{"compound": "clean monoclinic HfO2(001)", "system": "ordered monolayer of the sulfonic acid C12H26O3S (R-SO3H → RSO3* + H*, R = dodecyl, H* on a surface anion), 3.79 molecules/nm², 1 per cell", "method": "optB88-vdW on rev-vdW-DF2 geometries", "remark": "this kind of calculation missed its lab check; such changes were mostly too negative", "change in work function after coating, taken as the vacuum-level step with band bending neglected [eV]": -1.29}
{"compound": "oxygen-deficient antipolar Pbca ZrO2 with cation fractions of 6.25% Gd and 3.12% Si compensated by vacancies at 1.56% of the oxygen positions", "system": "no applied stress, one SQS realization with cell contents Zr29Gd2SiO63", "method": "r2SCAN", "remark": "not checked against measurements", "relative energy (polar Pca2_1 phase = 0) [meV per formula unit]": 0.9}
{"compound": "4H-SiC", "system": "magnesium substituting for silicon, 4H polytype, charge -2, C3v symmetry, local vibrational mode: the 4th highest of 4, mostly of atoms other than the defect's Mg, in a phonon gap", "method": "r2SCAN", "kinetic energy distribution (KED) fraction for one carbon atom 2.09 Å from the defect's magnesium": 0.30, "mode KE fraction on one C at 2.08 Å from defect Mg (max. of 3 values)": 0.11, "2nd largest fractional contribution to the mode kinetic energy among the 3 C neighbours 2.08 Å away from the Mg of the defect": 0.09, "kinetic energy fraction of the mode localised on the 3rd largest contributor of the 3 C neighbours at 2.08 Å from the defect Mg": 0.09, "KE(defect Mg)/KE(mode)": 0.06}
{"compound": "Ti(C2H5)Br3* → Ti(C2H4)Br3* + H* on the Al-terminated Al3Ti(110) surface", "method": "rev-vdW-DF2", "remark": "this method missed its lab check", "activation energy from the adsorbed reactant [eV]": 1.47}
{"compound": "O-site F in amorphous In-Zn mixed oxide ([In]:[Zn] = 1:3)", "system": "site: O, original bond lengths: O–Zn 1.99 and 2.02 Å, O–In 2.13 and 2.30 Å", "method": "HSE06", "remark": "a learned potential made the glass; not checked against measurements; one site in one model", "(+/−) charge transition level below the CBM [eV]": -0.74}
{"compound": "monoclinic ZrO2", "space_group": "P21/c", "system": "lanthanum substituting for zirconium, charge 0, spin 1/2, about C1 symmetry, nucleus: Zr with 7 O at 2.06 to 2.26 Å, 6.83 Å from the atom with the most spin", "method": "DD-PBE0 on HSE06 geometries", "remark": "a lower, rearranged state exists; the isotropic part is numerically unsure by about 3 MHz; the isotropic part lacks core polarization", "⁹¹Zr isotropic hyperfine coupling constant [MHz]": -1.89}
{"compound": "polar orthorhombic (Pca21) ZrO2 with La on 6.25% of the cation sites and compensating vacancies on 1.56% of the O sites", "system": "(001) film at +3% biaxial strain, one quasi-random Zr30La2O63 cell, single domain, axis 1 the long one and 3 along the polarization as counted from fluorite", "method": "r2SCAN+rVV10", "remark": "not checked against measurements", "effective piezoelectric coefficient d33,f of a clamped film along the film normal [pm/V]": -8.81}
{"compound": "CHOH_ad → CH_ad + OH_ad on NiSi(010) (Ni/Si-term., b < a < c)", "method": "optB88-vdW//rev-vdW-DF2", "remark": "the same calculation in rev-vdW-DF2 missed its lab check", "activation energy from the adsorbed reactant [eV]": 0.30}
{"compound": "H-terminated Si0.5Ge0.5(100)-(2×1) (one H per dimer atom)", "system": "reaction Ge-H* + SiH3Me → Ge-SiH2Me* + H2 (SiH3Me = methylsilane), A = 1.22 nm² per cell", "method": "HSE06-D3(BJ)//r2SCAN+rVV10", "remark": "r2SCAN+rVV10 missed its lab check on barriers; one random arrangement of the alloy", "barrier height measured from the adsorbed state [eV]": 1.96, "apparent activation energy relative to the separated reactants [eV]": 1.58}
{"compound": "NiAl(110) + 4.3 F/nm² (adsorbed on the bare surface)", "system": "surface area of 0.92 nm² per cell", "method": "r2SCAN+rVV10", "remark": "a rebuilt layer, which a real surface needn't reach; this method missed its lab check on level shifts", "φ [eV]": 5.62, "work function change relative to the unmodified surface [eV]": 0.75}
{"compound": "α-AlF3(01-12) decorated with a single added AlF3 unit", "system": "ligand transfer F* + NbCl5 → Cl* + NbFCl4, which hands Cl to the added Al atom (originally bonded to 5 F), surface area of 1.92 nm² per cell", "method": "ωB97M-V//r2SCAN+rVV10", "remark": "not checked against measurements", "E_ads of the reactant prior to reaction (more negative = stronger binding) [eV]": -1.81, "reaction energy at infinite separation of both reactants and products [eV]": 0.00, "reaction energy from the separated reactants to the adsorbed products, before desorption [eV]": -1.58, "desorption energy of the gaseous reaction product [eV]": 1.58}
{"compound": "bixbyite In2O3", "space_group": "Ia-3", "system": "Cu on In's site, charge +1, spin 3/2, on the In site with 6 O at a mean 2.18 Å, about C1 symmetry, nucleus: In with 5 O at 2.09 to 2.18 Å, 3.49 Å from the atom with the most spin", "method": "HSE06", "remark": "the ground state is unsure; the isotropic part lacks core polarization", "isotropic hyperfine coupling constant a_iso for ¹¹⁵In [MHz]": -88.0, "¹¹⁵In dipolar hyperfine coupling T (A∥ = A_iso + 2T) [MHz]": 0.92}
{"compound": "amorphous InGaZnO4", "system": "one H2O molecule, at one cell's bottleneck, centred 1.65 Å from the nearest atom of the undisturbed glass, closest contact H to O 1.35 Å", "method": "r2SCAN on r2SCAN+rVV10 geometries", "remark": "not checked against measurements; a learned potential made the glass; bonds of the glass change; for the intact gas, which may also react with the glass; the gas reacts beyond the saddle", "permeation energy barrier ΔE_perm (top of the easiest pathway through the glass, with the free gas as zero) [eV]": 2.83, "activation energy for diffusion, from the most stable site to the top of the easiest path through the glass [eV]": 2.99}
{"compound": "H interstitial solute at the 70° (10 -6 -4 1)/(8 -6 -2 -9) asymmetric GB in hcp-Ru", "system": "stability rank 2 (of 112 sites, from the most stable down) by ML interatomic potential, 0.99 solute atoms per nm² of area", "method": "PBEsol + Landauer transport", "remark": "the same calculation in r2SCAN missed its lab check on pure metals' clean boundaries", "ΔRA relative to the clean boundary [fΩ m²]": -0.003, "area-specific resistance [fΩ m²]": 0.760, "mean electron reflectance with the (10 -6 -4 1) grain as the incident side [%]": 51.5, "mean electron reflectance with the (8 -6 -2 -9) grain as the incident side [%]": 57.4, "G/A (Landauer) [×10¹⁵ S/m²]": 0.7160}
{"compound": "aqueous Si(NH2)3-N(CH3)2", "system": "before any attack on the bond shown by the dash", "method": "ωB97M-V/SMD//B3LYP-D4", "Wiberg bond index (WBI) for the Si-N bond to the departing group": 0.76, "charge of the central Si in Knizia's intrinsic atomic orbital scheme [e]": 1.71, "partial charge on the leaving nitrogen from intrinsic atomic orbital analysis [e]": -0.70, "HOMO energy level (E_HOMO) [eV]": -8.281, "LUMO level (possibly a diffuse orbital) [eV]": 0.915}
{"compound": "alpha-Al2O3", "space_group": "R-3c", "system": "complex formed by nitrogen substituting for oxygen and nitrogen substituting for oxygen, charge +2, spin 1, about C1 symmetry, nucleus: Al with 5 O at 1.83 to 1.98 Å and 1 N at 2.12 Å, 2.9 Å from the atom with the most spin", "method": "PBEsol on HSE06 geometries", "remark": "the isotropic part lacks core polarization", "isotropic hyperfine parameter a for ²⁷Al [MHz]": 22.1, "b(²⁷Al) = (A∥ − A_iso)/2 [MHz]": 3.37}
{"compound": "non-crystalline In–Ga–Zn oxide with [In]:[Ga]:[Zn] = 5:1:3", "system": "Zn atom (bonded to 5 O; 2.58 Å from the defect) at interstitial H (charge -1; as H on metal; nearest metals Zn at 1.7 Å, In at 1.8 Å, Zn at 2.6 Å, Zn at 3.1 Å and Ga at 3.2 Å)", "method": "HSE06 on r2SCAN geometries", "remark": "such values missed their lab check; a learned potential made the glass; usually not the lowest form at this charge", "⁶⁷Zn C_Q [MHz]": 19.7}
{"compound": "a-SiO2 surface, OH coverage 4.1 nm⁻²", "system": "etch step (*O)2SiF2 + HF(g) + HF(g) → (*O)SiF3 + *OH + HF(g) (HF breaking the Si-O back bond, with a second HF as the proton's relay; once the site has reacted with 1 HF), one Si at the site coordinated before the step to F at 1.57 and 1.58 Å and O at 1.59 and 1.61 Å, 1.45 nm² simulation cell", "method": "RPBE//r2SCAN+rVV10", "remark": "not checked against measurements; one patch of a glass that a learned potential made; one site of one small amorphous model; the surface is metastable, as it has a lower form", "total adsorption energy of both molecules before reaction, negative if bound [eV]": -0.68, "reaction energy at infinite separation of both reactants and products [eV]": -0.48, "reaction energy from the separated reactants to the adsorbed products, before desorption [eV]": -0.73, "desorption energy of the gaseous reaction product [eV]": 0.25}
{"compound": "Si", "system": "zinc at a substitutional site, charge 0, spin 1, about C3v symmetry, nucleus: Si with 4 Si at 2.34 to 2.36 Å, 3.81 Å from the atom with the most spin, mean of 3 alike", "method": "HSE06", "remark": "the ground state is unsure; sensitive to the k-mesh", "integrated spin magnetization in the atom's Voronoi volume [electrons]": 0.016, "atomic s spin population ρs (PAW sphere) [electrons]": 0.001, "site-projected net spin of p character (PAW sphere) [electrons]": 0.008}
{"compound": "MoSi2", "space_group": "I4/mmm", "system": "C11b, tension ∥ [110], all other σij = 0", "method": "r2SCAN", "remark": "this method missed its lab check; in r2SCAN an instability sets in before the peak", "ideal tensile strength (ITS, first local maximum in true stress) [GPa]": 40.4, "ideal strength to Young's modulus ratio": 0.090}
{"compound": "gaseous osmium tetroxide (OsO4)", "system": "Os atom (bonded to 4 O), isolated gas-phase molecule", "method": "r2SCAN+rVV10", "Os-O bond distance [Å]": 1.70}
{"compound": "BN on the Al-terminated (110) surface of Al3Ta", "method": "rev-vdW-DF2", "net QTAIM charge on the adsorbate [e]": -1.89, "adsorption-induced work function change at a coverage of one adsorbate per 1.4 nm² [eV]": 0.17, "ω_max of the adsorbate (harmonic) [cm-1]": 1355}
{"compound": "Cl atom loss from gaseous GeH3Cl to form GeH3", "method": "CCSD(T)//ωB97X-D3(BJ)", "remark": "not checked against measurements", "BDE(0 K) [eV]": 4.08}
{"compound": "bare α-MoO3(010)", "system": "ligand transfer O* + CF4 → O-CF3* + F*, which hands F to a top Mo atom (originally bonded to 6 O), 1.29 nm² cell", "method": "rev-vdW-DF2//r2SCAN+rVV10", "remark": "not checked against measurements; the slab may be too thin", "E_ads of the reactant prior to reaction (more negative = stronger binding) [eV]": -0.11, "reaction energy with the separated reactants as the zero of energy [eV]": 0.47}